Within DFT (PBEsol), Be₃SeTe₃Zn [Pm] ((100) biaxial strain, ε∥ = +2%, ε⊥ = 0) is found to have a calculated smallest valence-to-conduction band gap at the same k-point of 1.493 eV.
Within r2SCAN-L, PtCu3 [Pm-3m] (+2.4% biaxial strain in the (001) plane, other dimensions held) is found to have a calculated E_gap of 0.00 eV. Experiment gives unstrained PtCu3 (ordered L1_2, Pm-3m) a band gap of 0 eV (metallic, no gap).